CH2C(C)CH on the θ-CuAl2(101) surface terminated by Al and Cu by optB88-vdW//rev-vdW-DF2 (remark: the same calculation in rev-vdW-DF2 missed its lab check) -> formation energy (against CH4(g) and H2(g)) 5.08 eV
OH adsorbed on Si-terminated IrSi(011) (axes b < a < c) precovered with 5.1 OH per nm², simulation cell of 1.57 nm² in the surface plane by optB88-vdW//rev-vdW-DF2 (remark: the same calculation in rev-vdW-DF2 missed its lab check on clean surfaces; the layer rearranges into a higher form than its reference, and a lower one may exist) -> formation energy (against H2O(g) and H2(g)) -0.15 eV, change in adsorption energy from the clean surface (positive if weaker) 1.15 eV
atomic N adsorbed on Ru(0001) precovered with 1.3 dmbd per nm², 1.59 nm² cell, dmbd: 2,3-dimethylbutadiene by r²SCAN+rVV10//rev-vdW-DF2 (remark: the same calculation in rev-vdW-DF2 missed its lab check on clean surfaces) -> formation energy (against NH3(g) and H2(g)) -0.42 eV
interstitial H in the Al2O3/Ge(001) interface region, 2.2 Å into the amorphous Al2O3 from interface 2, the lower (001) face of Ge against Al2O3, bonded to 1 O at charge +1, bonded to 1 O at charge -1, Fermi level at the VBM of Ge, against H2 molecules by hybrid DFT (HSE06) (remark: one site in one model; not checked against measurements) -> formation energy (charge +1) -0.99 eV
substitutional scandium (Sc_Hf) near the interface in an amorphous HfO2-on-SiO2 stack, both layers amorphous, 0.0 Å into the amorphous HfO2 from interface 2, at a site bonded to 7 O, Fermi level at the VBM of amorphous HfO2, against hcp Sc and hcp Hf by HISS (remark: one site in one model; a hybrid's energy for a metal is a doubtful reference; not checked against measurements) -> formation energy (charge +1) 1.30 eV, formation energy (charge 0) 2.71 eV, formation energy (charge -1) 3.63 eV
NH2NH adsorbed on Mo(321) with an I precoverage of 6.3 nm⁻², simulation cell of 1.11 nm² in the surface plane by RPBE//rev-vdW-DF2 (remark: the same calculation in rev-vdW-DF2 missed its lab check on clean surfaces) -> formation energy (against NH3(g) and H2(g)) 1.46 eV, change in adsorption energy from the clean surface (positive if weaker) 0.92 eV
Hf(NH3)F2 adsorbed on Hf/N-terminated HfN(100) by rev-vdW-DF2 (remark: this method missed its lab check; some starts fell apart, so it may be short-lived) -> formation energy (against Hf(s), HF(g), NH3(g) and H2(g)) -5.29 eV
interstitially incorporated Ge close to where the HfO2/SiO2 stack meets a strained Si0.75Ge0.25(001) layer pseudomorphic to Si, 7.0 Å into the Si0.75Ge0.25 from interface 4, the lower (001) face of Si0.75Ge0.25 against SiO2, bonded to 2 Ge + 4 Si at charge +2, bonded to 3 Si at charge -2, Fermi level at the VBM of Si0.75Ge0.25, against Ge by HISS (remark: one site in one model; not converged with the cell's size; not checked against measurements) -> formation energy (charge -2) 6.90 eV